{"compound": "iron(II) oxide (FeO)", "space_group": "No. 194", "system": "parallel spin alignment", "method": "HSE12", "remark": "doubtful: the run may have ended in a false, metastable or unconverged electronic or spin state", "magnetic moment [μB per atom]": 2.00}
{"compound": "Cr4Zn2CAs", "space_group": "No. 164", "method": "TM", "magnetic moment [μB per atom]": 0.16}
{"compound": "Sr2RhFeGe2", "space_group": "P-4m2", "system": "on the lattice of Sr2RhFeSi2", "method": "DFT-PBEsol", "magnetic moment [μB per atom]": 0.19}
{"compound": "CoCu11", "space_group": "No. 12", "system": "biaxially strained by +1.5% in the (010) plane", "method": "DFT-HSE06", "magnetic moment [μB per atom]": 0.16}
{"compound": "CsScMnCl6", "space_group": "No. 149", "system": "at the lattice parameters of CsScMnBr6", "method": "DFT-HSE06", "magnetic moment [μB per atom]": 0.56}
{"compound": "Sr3RuO6", "space_group": "No. 12", "method": "DFT (LDA)", "remark": "doubtful: the smearing may have much effect on the result", "magnetic moment [μB per atom]": 0.17}
{"compound": "Ba4ZrTaRu2O12", "space_group": "No. 166", "system": "biaxially strained by -1% in the (0001) plane", "method": "r2SCAN+D3(BJ)", "magnetic moment [μB per atom]": 0.15}
{"compound": "C18H19Cl2FeN6O3S2", "space_group": "No. 9", "method": "DFT-HSE06", "magnetic moment [μB per atom]": 0.10}
{"compound": "Rh3Ni", "space_group": "P63/mmc", "system": "at 8 GPa", "method": "SCAN", "magnetic moment [μB per atom]": 0.71}
{"compound": "Na2MnSnSe4", "space_group": "I-4", "system": "-1.2% uniaxial strain along [001]", "method": "DFT-HSE06", "magnetic moment [μB per atom]": 0.00}
{"compound": "Mn2Co21B6", "space_group": "Fm-3m", "system": "at 6 GPa", "method": "DFT-r2SCAN", "magnetic moment [μB per atom]": 1.21}
{"compound": "Ru2CoPt4Al", "space_group": "No. 123", "system": "at the lattice parameters of Ru2CoPt4Cu", "method": "HISS", "magnetic moment [μB per atom]": 0.75}
{"compound": "Mn3P", "space_group": "No. 82", "system": "+1.6% [001] uniaxial strain", "method": "DFT-HSE06", "magnetic moment [μB per atom]": 2.27}
{"compound": "MoCo", "space_group": "No. 221", "system": "at the lattice parameters of TiCo", "method": "MGGAC", "magnetic moment [μB per atom]": 1.22}
{"compound": "vanadium monoselenide (VSe)", "space_group": "No. 63", "method": "WC", "magnetic moment [μB per atom]": 0.00}
{"compound": "RhCo2Cu2Al", "space_group": "No. 44", "method": "DFT (LDA)", "magnetic moment [μB per atom]": 0.44}
{"compound": "CrPt3", "space_group": "No. 139", "system": "(100)-layered antiferromagnetic order", "experiment": "CrPt3 (Cu3Au type, Pm-3m): saturation moment per atom 0.545 μB (0 K, ordered state)", "method": "MVS", "magnetic moment [μB per atom]": 0.00}
{"compound": "TaNbRuCo3", "space_group": "No. 160", "system": "biaxially strained by +1.6% in the (11-20) plane", "method": "DFT-PBEsol", "remark": "doubtful", "magnetic moment [μB per atom]": 0.13}
{"compound": "Cs2CuCo3F12", "space_group": "No. 166", "method": "DFT-r2SCAN", "magnetic moment [μB per atom]": 0.67}
{"compound": "Sc2FeCo", "space_group": "No. 123", "method": "DFT-PBEsol", "magnetic moment [μB per atom]": 0.12}
{"compound": "MnCo3Pd", "space_group": "No. 44", "system": "-3.6% biaxial (010) strain at constant perpendicular cell length", "method": "DFT-r2SCAN", "magnetic moment [μB per atom]": 1.72}
{"compound": "MnAlPb", "space_group": "No. 129", "method": "WC", "magnetic moment [μB per atom]": 0.73}
{"compound": "Co2In", "space_group": "No. 194", "method": "LAK", "magnetic moment [μB per atom]": 1.17}
{"compound": "Cr4SiN3", "space_group": "No. 194", "method": "DFT-HSE06", "remark": "not the ground state", "magnetic moment [μB per atom]": 1.39}
{"compound": "IrIn2BiO8", "space_group": "No. 65", "system": "+1.6% biaxial (001) strain at constant perpendicular cell length", "method": "DFT-HSE06", "magnetic moment [μB per atom]": 0.17}
{"compound": "HfTiIr2Co2Ga2", "space_group": "No. 115", "method": "DFT-r2SCAN", "magnetic moment [μB per atom]": 0.25}
{"compound": "Fe5Co2Ni", "space_group": "No. 35", "method": "DFT-PBEsol", "magnetic moment [μB per atom]": 2.00}
{"compound": "Ru3Ir2Co2", "space_group": "No. 166", "method": "BEEF-vdW", "magnetic moment [μB per atom]": 0.43}
{"compound": "Sr2Fe2OSe2F2", "space_group": "I4/mmm", "system": "spins ferromagnetic", "method": "AM05+U", "magnetic moment [μB per atom]": 0.89}
{"compound": "B1 neptunium antimonide", "method": "HSE12s", "magnetic moment [μB per atom]": 1.90}
{"compound": "TiMn2Cd", "space_group": "No. 123", "method": "WC", "remark": "doubtful", "magnetic moment [μB per atom]": 0.96}
{"compound": "RuNi3Pt2", "space_group": "No. 156", "system": "at the lattice parameters of RuNi3Cu2", "method": "BLYP", "magnetic moment [μB per atom]": 0.24}